Computed values

free-standing monolayer h-BN with a four-atom hole (one N and its three neighbours) whose 6 rim atoms each carry one H, plus one adsorbed Ca atom by r²SCAN+rVV10 (remark: this method missed its lab check) => E_sheet + E_free atom − E_sheet+atom at the most stable site 0.33 eV, relative energy of the permeation transition state (reference: isolated atom) 0.79 eV, formation energy at the most stable site, referenced to bulk Ca 1.91 eV, energy of the penetration transition state referenced to bulk Ca 3.02 eV, most favorable site energy, adatom on the perfect sheet as reference -0.13 eV, E_TS for penetration vs. adatom on the pristine sheet 0.98 eV
zinc-blende indium phosphide, In on the P site, charge +2, spin 1, about C3v symmetry, nucleus: In with 4 In at 2.85 to 3.34 Å, part of the defect and with the most spin by r²SCAN on HSE06 geometries (remark: the ground state is unsure) => net unpaired spin inside the atomic Voronoi polyhedron 0.617 electrons
an N vacancy with added H near the interface of Si3N4 on Si(001), 0.3 Å into the amorphous Si3N4 from interface 1 by TASK (remark: one site in one model; a metastable level in HSE06; the defect moves or rebonds away from this site; includes a wider rearrangement of the stack; its depth differs with its charge; the same calculation in HSE06 missed its lab check) => (+1/0) charge transition level above the Si VBM 0.42 eV
amorphous indium-gallium oxide (1:5 In:Ga), O atom (bonded to 1 In and 3 Ga; 2.81 Å from the defect) at an O vacancy with one H 2.2 Å away (charge -1; as H on metal; the missing O was bonded to 3 Ga; the metals nearest to the vacant site are Ga at 1.5 Å, Ga at 1.6 Å, Ga at 2.2 Å, In at 3.2 Å and Ga at 3.4 Å) by r²SCAN (remark: such values missed their lab check; a learned potential made the glass; metals trap two of the electrons, and in HSE06 such forms are almost never as stable as charge +1) => ¹⁷O quadrupolar coupling constant C_Q -0.84 MHz, asymmetry η_Q of the quadrupole coupling tensor 0.48